Calculated properties

DFT (PBEsol) predicts that Sn2Ge8S2TeSe7 in #6 has a formation enthalpy of -0.27 eV atom⁻¹.
HSE06 hybrid DFT gives the (001) surface of AgNO3 in #18 (5.1 Å film) a surface energy σ of 0.14 J/m2.